formula	symmetry	case	functional	remark	result
D0c AlPt₃	-	Co substitutional on Al, 1-in-8 replacement	N12	doubtful	net spin moment of the cell 3.322 μB
Sc3Ga2Al3N8	P3m1	Zn substituting for Ga (site 2 of 2), 1 in 6	DD-r²SCANH	doubtful: the k-mesh, or the interpolation on it, may be too coarse	net spin moment of the cell 1 μB
BeCd3Te4	I-42m	Ga substituting for Cd (site 1 of 2), 1 in 15	PBEsol+D3(BJ)	doubtful	net spin moment of the cell 0.164 μB; largest spin moment on one atom 0.030 μB
magnesium selenide	R3m	I substitutional on Se (site 3 of 3), 1-in-12 replacement	r2SCAN meta-GGA	-	net spin moment of the cell 1 μB; largest spin moment on one atom 0.050 μB
γ-manganese tetraphosphide	-	Fe substitutional on Mn (site 2 of 2), 1-in-8 replacement	WC	-	net spin moment of the cell 1 μB; largest spin moment on one atom 0.642 μB
CdI2-type hafnium disulfide	-	Ru substitutional on Hf, 1-in-9 replacement	rVV10	-	net spin moment of the cell 2 μB; largest spin moment on one atom 1.179 μB
MoMg₃O₆	R3	Li substitutional on Mg (site 1 of 3), 1-in-21 replacement	MS-B86bl	-	net spin moment of the cell 1 μB; largest spin moment on one atom 0.176 μB
MgV2O2F6	C2	neutral F interstitial, 33-atom cell	DFT-LDA	-	net spin moment of the cell 5 μB; largest spin moment on one atom 0.924 μB
HgZn4S2Te3	Cm	Sb substituting for Zn (site 1 of 4), 1 in 12	r²SCAN+D3(BJ)	-	net spin moment of the cell 1 μB; largest spin moment on one atom 0.265 μB
SnPt₇	Fm3̄m	Ni substitutional on Pt (next to 12 Pt), 1-in-28 replacement	HSE12	doubtful	net spin moment of the cell 8.972 μB
In₂CdGeO₆	R3	neutral vacant Cd site, 40 atoms per supercell	SOGGA	-	net spin moment of the cell 2 μB; largest spin moment on one atom 0.262 μB
tetragonal Na3SbS4	P-421c	neutral Sb vacancy, 32-atom cell	DFT (PBEsol)	-	net spin moment of the cell 3 μB; largest spin moment on one atom 0.489 μB